Computed values

PBEsol predicts that GdAgOSe [P4/nmm, tetragonal] (constrained to the LaAgOSe lattice) has a largest spin moment on one atom of 6.771 μB.